formula & symmetry & functional & result \\
\hline
Fe3 Mn1 Ti2 & R$\bar{3}$m, no. 166 & r²SCAN & magnetisation 0.99 T; spin polarisation at Fermi level -1 % \\
Be1 Cl6 K2 Mn1 & R32, no. 155 & r²SCAN+U+rVV10 & magnetisation 0.19 T \\